crystal; space group; system; method; remark; result; experimental value
LiScSi2O6; C2/c; (001) surface, 7.5 Å film; r2SCAN meta-GGA; -; electron affinity 3.4 eV; -
1T-VS2; P-3m1; Al substituting for V, 11.1% Al; rVV10; -; "average DOS within approximately ±0.4 eV of the Fermi level 0.602 states/eV per atom; spin polarisation in the vicinity of the Fermi level 25.99 %; net magnetic moment of the simulation cell (spin only) 5.421 μB; largest single-site spin moment (m_max) 0.696 μB"; -
V2W5Mo5; C2/m; neutral V vacancy, 36-atom cell, from the pure elements; HSE06 hybrid DFT; doubtful: it includes the strain energy of another functional's geometry; formation energy 4.7 eV; -
Al8Cu; I4/mmm, No. 139; -; GGA-PBEsol; -; mean atomic volume 16 Å³ per atom; -
Cu2Sb-type manganese aluminum germanide; P4/nmm, No. 129; -; r²SCAN+rVV10; -; "average DOS within approximately ±0.4 eV of the Fermi level 0.335 states/eV per atom; spin polarisation in the vicinity of the Fermi level 33.76 %; largest single-site spin moment (m_max) 2.592 μB"; ordered moment = 1.7 μB (Cu2Sb type, for Mn, M(I) site)
MgK2H3F; Immm, No. 71; -; SOGGA; -; theoretical bandgap energy 3.3 eV; -
MgZn3O4; C2/m; Ni substituting for Zn (site 2 of 2), 16.7% Ni; r2SCAN meta-GGA; -; "net magnetic moment of the simulation cell (spin only) 2 μB; largest single-site spin moment (m_max) 1.675 μB"; -
Heusler Co2MnSi; Fm-3m, No. 225; Zn-on-Co substitution (ZnCo), substituted fraction x = 1/16; r2SCAN meta-GGA; -; "average DOS within approximately ±0.4 eV of the Fermi level 0.357 states/eV per atom; spin polarisation in the vicinity of the Fermi level 45.67 %; largest single-site spin moment (m_max) 3.222 μB"; -